We ran LAK on r2SCAN geometries on an O atom (bonded to 1 In, 2 Ga and 1 Zn; 3.18 Å from the defect) at an O vacancy holding two H (charge +2; as one H on metal and a hydroxyl; the missing O was bonded to 3 In; nearest metals In at 2.0 Å, In at 2.2 Å, In at 2.2 Å, Ga at 3.0 Å and Zn at 3.1 Å) in amorphous In-Ga-Zn oxide (In:Ga:Zn = 4:2:3) (remark: such values missed their lab check; a learned potential made the glass) and found that its ¹⁷O quadrupole coupling constant (C_Q) is -1.60 MHz.
When the reaction O-H* + Ru(EtCp)(NC4H4) → O-Ru(EtCp)* + pyrrole (Ru(EtCp)(NC4H4) = (ethylcyclopentadienyl)(pyrrolyl)ruthenium) at a full inhibitor layer of bis(dimethylamino)dimethylsilane (bound by SiMe2(NMe2)2 + H* → SiC4H12N* + C2H7N; 2.1 per nm²) on non-crystalline SiO2 with 4.1 surface OH groups per square nanometer (1.45 nm² of surface per supercell) is calculated with r2SCAN+rVV10 (remark: not checked against measurements; one patch of a glass that a learned potential made; the slab has a lower form), the reaction energy from the separated reactants to the adsorbed products is 0.40 eV and the ΔE_r for non-interacting reactants going to non-interacting products is 1.28 eV.
We ran HSE06-D3//r2SCAN+rVV10 on MeCHO adsorbed on hydroxylated anatase TiO2(001), with 4.7 terminal OH per nm² (coverage 0.78 per nm², reacted: C2H5O2 (with OH from the surface, on Ti)) (remark: not checked against measurements; the real surface's reconstruction is left out; other products may be lower) and found that its reactive adsorption energy from the gas (negative if exothermic) is -0.89 eV.
When tetragonal P42/nmc Hf0.5Zr0.5O2 (Hf16Zr16O64 SQS supercell, one configuration, matched to the polar phase's (111) plane at -3% biaxial strain, own lowest-energy orientation) is calculated with PBEsol (remark: the same calculation in r2SCAN+rVV10 missed its lab check; the tetragonal cell is distorted, and is tetragonal only on average), the ΔE relative to the polar Pca2_1 film is -30.9 meV per formula unit.